Calculated properties

La$_2$Pd$_4$Ga$_3$Si [P$\bar{4}$m2, no. 115] was studied in SevenNet-0 (machine-learned potential) (remark: without LO-TO splitting), where its top optical phonon equals 236 cm⁻¹.
Within DFT-PBEsol, Hf$_2$Co$_2$Cu [P4/mbm, no. 127] (remark: without LO-TO splitting) is found to have a top optical phonon of 250 cm⁻¹.